DFT results

W, (110) film, about 11 Å thick, with Au for the outermost W / DFT (PBE) / density of states within about 0.2 eV of the Fermi level 0.708 states/eV per atom
IrAl, (110) film, about 11 Å thick, with Pt for the outermost Al / DFT (PBE) (remark: doubtful) / density of states within about 0.2 eV of the Fermi level 0.544 states/eV per atom
TiO2 (titania), film, in (110) orientation,, about 10 Å thick, with S for the outermost O / DFT-LDA (remark: doubtful) / density of states within about 0.2 eV of the Fermi level 0.195 states/eV per atom / spin polarisation near the Fermi level 20.69 %
WTaSi4 (Cmmm, No. 65) / DFT (PBE) / density of states within about 0.2 eV of the Fermi level 0.229 states/eV per atom